Computed values

| formula | symmetry | case | theory | remark | result |
|---|---|---|---|---|---|
| 3R-copper(I) aluminate | - | +0.8% uniaxial strain along [11-20] | AM05 | - | total energy per atom referenced to zero strain 0.551 meV/atom; applied uniaxial stress (σ > 0 for tension) 2.183 GPa |
| Zn₂SeTe | No. 160 | +2% biaxial strain in the (0001) plane | Stillinger-Weber (force field) | - | total energy per atom referenced to zero strain 8.736 meV/atom; ⟨σ_∥⟩ (tension positive) 2.583 GPa |
| phi-AgIn₂ | - | -3% biaxial strain in the (110) plane | HISS | doubtful | total energy per atom referenced to zero strain 7.194 meV/atom |
| InGa₂Al₂As₅ | No. 119 | -3% uniaxial strain along [110] | GGA-PBEsol | - | total energy per atom referenced to zero strain 4.429 meV/atom; applied uniaxial stress (σ > 0 for tension) -1.917 GPa |
| Cs₃RbTe₂ | No. 115 | +1.5% biaxial strain in the (001) plane | r²SCAN | - | total energy per atom referenced to zero strain 1.465 meV/atom; ⟨σ_∥⟩ (tension positive) 0.268 GPa |
| cubic cadmium(II) telluride | - | +4.5% uniaxial strain along [110] | LDA | - | total energy per atom referenced to zero strain 8.530 meV/atom; applied uniaxial stress (σ > 0 for tension) 1.796 GPa |
| Cd2Hg3STe4 | Cm | -1.6% uniaxial strain along [010] | LDA | - | total energy per atom referenced to zero strain 1.137 meV/atom; applied uniaxial stress (σ > 0 for tension) -0.717 GPa |
| Cd2Zn3SSe4 | R3m | -3% biaxial strain in the (11-20) plane | r2SCAN+rVV10 | - | total energy per atom referenced to zero strain 14.12 meV/atom; ⟨σ_∥⟩ (tension positive) -3.091 GPa |